Simulation summary

DFT-PBEsol gives PbTaSe2 (P-6m2, No. 187) an e-ph-limited resistivity at 300 K, minimised over current direction of 31.73 μΩ·cm, a ρ_max/ρ_min over crystal directions of 2.90, a resistivity due to phonon scattering at 77 K, calculated with Ziman's formula of 8.55 μΩ·cm, a phonon-limited (1/ρ)(dρ/dT) at T = 300 K of 0.35 % per K, an electron mean free time in the Drude model at 300 K of 6.4 fs and an unscreened plasma energy ħω_p calculated with the PBEsol functional of 4.35 eV. DFT-HSE06 gives Cs3AgSi4 (Pmmn, No. 59) a calculated min. direct gap of 1.83 eV.